Q: What does DFT-r2SCAN give for the (041) surface of TiGe2 in Cmcm?
A: The work function is 4.7 eV.

Q: What does r2SCAN with spin-orbit coupling give for β-PbO<sub>2</sub> in P4<sub>2</sub>/mnm, #136?
A: The separation of the Weyl points nearest the Fermi level by r2SCAN is 0.00 Å⁻¹.

Q: What does DFT-PBEsol give for the (11-20) surface of Zn<sub>3</sub>Ge<sub>5</sub>Re<sub>4</sub>O<sub>6</sub>N<sub>10</sub> in R3m, #160?
A: The ionization energy is 5.5 eV.

Q: What does RPBE give for the (0 0 1) surface of Be<sub>5</sub>Pd<sub>2</sub>Rh<sub>4</sub> in I4mm, #107?
A: The adsorption energy of whole N2 in RPBE is -0.52 eV.

Task: estimate the a search for hops corrected in HSE06 (with a learned potential, which alone relaxed some or all structures) result for Na2DyReO6 in P21/c (ion: H, by: interstitial, directions: 3).
Answer: migration barrier for interstitial H in all three directions, by HSE06 0.50 eV

Task: estimate the DFT-HSE06 result for BeCaSi<sub>2</sub>P<sub>4</sub> in Pc, #7.
Answer: energy of formation -0.5 eV/atom

Task: estimate the r2SCAN+rVV10 result for InGaAs2 in Pmn21.
Answer: density 5.51 g/cm³, energy above competing phases 31 meV/atom and cohesive energy 3.32 eV/atom

Task: estimate the r2SCAN+rVV10 result for PoTeO4 in P21/c.
Answer: net moment 0.0 μB/atom

Task: estimate the DFT-r2SCAN result for ordered Ba<sub>0.75</sub>Ca<sub>0.25</sub>F<sub>2</sub> in I4/mmm, #139.
Answer: density 4.62 g/cm³, energy above competing phases 38 meV/atom and cohesive energy 5.41 eV/atom

Q: What does DFT-r2SCAN give for Dy2O3 in R-3c?
A: The mean surface energy of the equilibrium shape is 1.35 J/m², the share of the equilibrium shape on its main form of face is 54 %, the flatness of the equilibrium shape is 1, the elongation of the equilibrium shape is 1.04, the sphericity of the equilibrium shape is 0.93 and the formation energy of a 5 nm particle is -3.705 eV per atom.

Task: estimate the DFT-r2SCAN result for CuZn6AlTe2S6 in Cm.
Answer: density 4.52 g/cm³ and cohesive energy 3.21 eV/atom

Q: What does DFT-r2SCAN give for GaCoLa in P4/nmm, #129?
A: The shear modulus is 28 GPa and the Young's modulus is 72 GPa.